First-principles data

DFT (r2SCAN) predicts that rhombohedral barium metatitanate has a maximum phonon wavenumber of 781 1/cm, a frequency of the highest longitudinal optical (LO) mode at the Γ point of 708 1/cm, an average phonon frequency of 321 1/cm, a Θ<sub>D</sub> from the first moment of the phonon DOS of 615 K, a maximum phonon gap width Δω<sub>max</sub> of 122 1/cm and a zero-point vibrational energy of 59.6 meV/atom.

DFT (r2SCAN) gives Zr2Pt2AlBi in I-42d, No. 122 a maximum phonon wavenumber of 301 1/cm, an average phonon frequency of 161 1/cm, a Θ<sub>D</sub> from the first moment of the phonon DOS of 310 K, a maximum phonon gap width Δω<sub>max</sub> of 43 1/cm, a zero-point vibrational energy of 30.0 meV/atom and an isochoric specific heat capacity (298 K) of 0.175 J g⁻¹ K⁻¹.